{"compound": "Ni5Fe", "space_group": "Pmmm, no. 47", "method": "LDA", "magnetic moment [Bohr magnetons per atom]": 0.94}